Simulation summary

| Formula | Symmetry | Case | Theory | Remark | Result |
|---|---|---|---|---|---|
| rhombohedral Ga5Al2As3Sb4 | R3m | - | r2SCAN | - | V/N 26.5 Å³/atom |
| monoclinic DyHO2 | P21/m | cell parameters taken from SmHO2 | PBEsol | - | magnetic moment per atom 1.25 μ_B/atom |
| monoclinic ScHf2VC4 | P2/m | - | BEEF-vdW | - | electronic DOS in a window of about ±0.2 eV centered on the Fermi energy 0.200 states/eV per atom |
| cubic EuPt4Ag | F-43m | - | PBEsol+SOC | not the ground state | largest local magnetic moment (spin contribution) 6.303 Bohr magnetons; largest absolute orbital contribution to an atom's magnetic moment 0.731 Bohr magnetons |
| monoclinic Hf3Si3N8 | C2 | - | r2SCAN | - | E_form -1.45 eV per atom |
| Sc2Co4SnGe | P4/nmm | on the lattice of Sc2Ir4SnGe | r2SCAN | - | single-crystal elastic constant C33 108.8 GPa; single-crystal elastic constant C44 47.56 GPa; VRH Poisson's ratio 0.223; longitudinal wave velocity of the polycrystalline aggregate 4.646 km/s; aggregate shear-wave velocity VS 2.774 km/s; Debye temperature (elastic) 364.1 K |
| Lu2Al3P3S3 | Pmm2 | - | AM05 | doubtful: it includes the strain energy of another functional's geometry | E_form -0.97 eV per atom |
| orthorhombic CrTiCl5 | Immm | - | HSE06 | - | magnetic moment per atom 0.71 μ_B/atom |